compound; functional; remark; thermochemical threshold energy at 0 K [eV]
electron ionization of gaseous La(OH)2 with neutral loss of La(OH) to leave OH⁺ and 2 free electrons; B2GP-PLYP-D3(BJ)//ωB97X-D3(BJ); not checked against measurements; 18.10
gas-phase dissociative ionization e⁻ + MoCpCl(CO)2 → MoCl(CO)2 + Cp⁺ + 2 e⁻; PBE0-D3(BJ)//ωB97X-D3(BJ); "not checked against measurements; a ground state's spin is unsure"; 12.16
gas-phase dissociative ionization e⁻ + Si(OMe)4 → Si(OMe)3 + OCH3⁺ (rearranged) + 2 e⁻; PBE0-D3(BJ)//ωB97X-D3(BJ); not checked against measurements; 12.38
gas-phase EI fragmentation ZrCl3Br + e⁻ → [ZrCl2Br]⁺ + Cl + 2e⁻; PBE0-D3(BJ)//ωB97X-D3(BJ); not checked against measurements; 12.60
H⁻ formation from gaseous NiHBr by electron-induced ion-pair dissociation, leaving NiBr⁺; PBE0-D3(BJ)//ωB97X-D3(BJ); "not checked against measurements; a ground state's spin is unsure"; 10.56
the gas-phase ion-pair formation e⁻ + IrH(CO)3 → IrH(CO)2⁻ + CO⁺ + e⁻; ωB97M-V//ωB97X-D3(BJ); "not checked against measurements; unsure, as CCSD(T) disagrees"; 14.57
formation of rearranged As(SiH3)2⁺ from As(SiH3)3 by electron impact in the gas phase (other products: SiH3 + 2e⁻); CCSD(T)//ωB97X-D3(BJ); not checked against measurements; 10.82
OH⁻ + SiO(OH) fragmentation channel in DEA to gaseous SiO(OH)2; CCSD(T)//ωB97X-D3(BJ); not checked against measurements; 3.66
the gas-phase dissociative electron attachment e⁻ + NiS → Ni⁻ + S; PBE0-D3(BJ)//ωB97X-D3(BJ); not checked against measurements; 2.34
ionizing collision of an electron with a free YCl3(AsH3) molecule producing YCl2(AsH3) + Cl⁺ + 2e; ωB97M-V//ωB97X-D3(BJ); not checked against measurements; 18.73
OsH + H⁻ channel of DEA to gaseous OsH2; CCSD(T)//ωB97X-D3(BJ); not checked against measurements; 2.05
gas-phase dissociative electron attachment e⁻ + SiH3(tBu) → SiH3 + tBu⁻; CCSD(T)//ωB97X-D3(BJ); not checked against measurements; 3.39